Calculated properties

the aqueous cleavage of the Si-N bond of Si(NH2)2(OH)-N(SiH3)2 (a cluster model of silicon nitride) by HF with H3PO4 (3 further explicit waters, etchant at 1 mol/L, its parts already together, associative path) was studied in ωB97M-V/SMD//B3LYP-D4 (remark: this method missed its lab check), where its G(TS7) − G(separated reactants), Si–N breaks, 25 °C equals -55.4 kJ mol⁻¹ and its ΔG of the product complex vs. separated reactants (25 °C) equals -102.9 kJ mol⁻¹.
the oxidation of the Si–Sn bond in the SiGeSn cluster model SiF3-SnH3 by HO2⁻ in water (1 M etchant, +3 explicit H2O, multi-step oxidation) was studied in LC-ωPBE-D3(BJ)/SMD//B3LYP-D4 (remark: this method missed its lab check), where its Gibbs energy of the seventh transition state relative to the separated reactants (Sn-O forms, Si-Sn breaks, O-O breaks and 3 H transfers, 25 °C) equals 3.0 kJ/mol.